First-principles data

r2SCAN+rVV10//rev-vdW-DF2 gives the bond scission of adsorbed CH3C(CH2)OH that gives CH2C(CH2)OH* and H* on copper (111) (remark: the same calculation in rev-vdW-DF2 missed its lab check) an activation energy (Ea) relative to the adsorbed reactant state of 1.09 eV and a transition-state energy relative to the gas-phase reactant of 0.26 eV.
optB86b-vdW on r2SCAN geometries predicts that vacancy-mediated molybdenum diffusion in AlNi in Pm-3m, cubic (substitutional on the Ni site, paired with a Ni vacancy, chemical potentials limited by the elemental phases or spontaneous vacancy formation, competing compounds neglected) (remark: the same calculation in r2SCAN missed its lab check; an upper bound; diffusion in real samples may be far faster) has a Q with thermal equilibrium vacancies (Ni-rich limit) of 3.46 eV and a Q with thermal equilibrium vacancies (Al-rich limit) of 2.40 eV.
ωB97M-V//PBE0-D3(BJ) gives the gas-phase reaction Sc(OtBu)3 → Sc(OtBu)2 + OtBu (remark: not checked against measurements) a bond dissociation enthalpy (BDE) at 298 K of 479.4 kJ/mol, a reaction Gibbs free energy at 298 K and 1 bar of 431 kJ/mol, a reaction Gibbs free energy at 500 K and 1 bar of 395 kJ/mol and a reaction Gibbs free energy at 700 K and 1 bar of 358 kJ/mol.
r2SCAN on r2SCAN+rVV10 geometries gives the N_O point defect in Pca21-HfO2, located at the 90° domain wall (head-to-tail configuration, wall plane (011)) (a twin that exchanges b and c, by the operation (a,c,b), charge -1, defect at (0.25, 0.75, 0.25) of the non-polar parent's cell, O site 3-fold in one domain and 4-fold in the other, one defect per 74 Å² of wall, wall moving with oxygen staying in its cation tetrahedron) (remark: not checked against measurements) a pristine-wall migration barrier for the same area of wall of 0.064 eV.
r2SCAN+rVV10 predicts that pseudomorphic Ti/W(110) (3-ML overlayer) has an electronic work function (EWF) of 4.16 eV, a minimum first-layer–substrate W distance of 2.76 angstrom, a top-layer spin magnetic moment per atom (Hirshfeld, absolute value) of 1.55 Bohr magnetons and a first moment of the top layer's d-projected DOS relative to EF of 1.37 eV.
transition-state theory on r2SCAN+rVV10 predicts that the reaction O-HfCl(OH)2* + H2O → O-Hf(OH)3* + HCl (co-reactant's ligand exchange; following O-H* + HfCl4 → O-HfCl3* + HCl and then O-HfCl3* + H2O → O-HfCl2(OH)* + HCl and then O-HfCl2(OH)* + H2O → O-HfCl(OH)2* + HCl; the grafted Hf is bonded to one O and one OH of the surface) on SiO2(101) surface (α-cristobalite) bearing 4.9 OH/nm² as single silanols (1.63 nm² simulation cell) (remark: this method missed its lab check on barriers; the products lie above the transition state; the saddle may be that of another motion) has a log₁₀ of the first-order rate constant for reaction from the adsorbed state, in s⁻¹, at 300 °C of 6.0 and a log₁₀ of the first-order rate constant for reaction from the adsorbed state, in s⁻¹, at 400 °C of 7.0.
r2SCAN (VASP) predicts that Sc_In at the (111) CTB in InP in F-43m, cubic (rotation-type twin, net charge 0, vs. the equivalent bulk site) (remark: not checked against measurements) has a site energy at 1.3 Å from the fault center toward the anion face (hexagonal stacking) of -0.031 eV, an E_site at d = 2.1 Å from the fault center (cation-face side, cubic layer) of -0.023 eV, a site energy at 4.7 Å from the fault center toward the anion face (cubic stacking) of -0.005 eV and an E_site at d = 5.6 Å from the fault center (cation-face side, cubic layer) of 0.001 eV.
rev-vdW-DF2 gives the bond scission of adsorbed CH3N(C)CH3 that gives CH3N(C)CH2* and H* on cobalt (0001) (remark: this method missed its lab check) an activation energy (Ea) relative to the adsorbed reactant state of 1.19 eV.